Simulation summary

According to r2SCAN+U, K2V3O8 [P4bm] has a formation energy of -2.46 eV per atom.
According to r2SCAN+U, ZnScMo3O8 [Cc, monoclinic] has a formation energy of -2.28 eV per atom.
At the r2SCAN+U level, BaVO3 [P1, triclinic] shows a formation energy of -2.89 eV per atom.
According to r²SCAN, niobium arsenide (NbAs) [I41md, tetragonal] has a formation energy of -0.79 eV per atom.
According to r²SCAN, Hf2CN [R-3m, rhombohedral] has a formation energy of -1.56 eV per atom.
At the r²SCAN level, tritin tetroxide (Sn3O4) [P42/mbc, tetragonal] shows a formation energy of -1.56 eV per atom.
At the r²SCAN level, LaAg3Al2 [P6/mmm, hexagonal] shows a formation energy of -0.27 eV per atom.
According to r2SCAN+rVV10, Hg3CdTe4 [Pmn21, orthorhombic] has a formation energy of -0.24 eV per atom.
At the r²SCAN level, Ac2BiIrO8 [P-1, triclinic] shows a formation energy of -2.13 eV per atom.
According to r²SCAN, MgMoO4·H2O [P-1] has a formation energy of -2.02 eV per atom.
At the r2SCAN+rVV10 level, CsMg(NH)(NH2) [Pnma, orthorhombic] shows a formation energy of -0.61 eV per atom.
According to r²SCAN, BaB2S6 [Cmce] has a formation energy of -0.90 eV per atom.
At the r²SCAN level, HfMoP [P-62m, hexagonal] shows a formation energy of -1.03 eV per atom.
According to r2SCAN+rVV10, PuSbTe [P4/nmm, tetragonal] has a formation energy of -1.14 eV per atom.
At the r²SCAN level, La2(CN2)3 [C2/m, monoclinic] shows a formation energy of -0.92 eV per atom. Experimentally, La2(CN2)3 (phase not stated) has a formation enthalpy of -229 kcal/mol (298 K).
According to r2SCAN+U, BaSrMnWO6 [F-43m, cubic] has a formation energy of -2.77 eV per atom.